Computed values

PET-OMat-S (machine-learned potential) predicts that a neutral selenium self-interstitial (Seᵢ) in ordered CdSe₀.₇₅Te₀.₂₅ (Amm2, no. 38) (vs. pure elements, 32 atoms/cell) has a ΔEf of 1.2 eV. GGA-PBEsol predicts that a carbon dopant on a zinc site (C_Zn) in Zn₂SiO₄-II (1/8 substitution) has an energy of substitution of 6.6 eV. GGA-PBEsol predicts that a (110) slab of In₄MgCa₃ (P4/mmm, no. 123) (7.9 Å thick) (remark: doubtful: the cell's symmetry or starting geometry may have kept it from a lower structure) has a surface energy σ of 0.7 J/m^2. GGA-PBEsol predicts that an iodine dopant on a selenium site (I_Se) in Cu₅Se₂O (P2₁/m, no. 11) (1/8 substitution) has a density of states within about 0.4 eV of the Fermi energy of 0.344 states/eV per atom. r2SCAN+D3(BJ) predicts that I substituting for S (next to 1 Hf and 2 Sn) in HfSn3S2Se6 (Pm) (1 in 4) has an energy of substitution of 0.0 eV. GGA-PBEsol predicts that a (110) slab of V₂Ba₂O₇ (C2/m, no. 12) (12.3 Å thick) (remark: doubtful: the cells may differ in a second way, such as a distortion that only some of them made, so their differences needn't come from the stated change) has a surface energy σ of 0.4 J/m^2. GGA-PBEsol predicts that Sn₄Cu (Ccce, no. 68) has a formation energy per atom of 0.0 eV atom⁻¹. HSE predicts that a neutral vacant calcium site (Va_Ca) (site 2 of 2) in IrCa₂B (R3m, no. 160) (supercell of 28 atoms) has a density of states within about 0.4 eV of the Fermi energy of 0.457 states/eV per atom.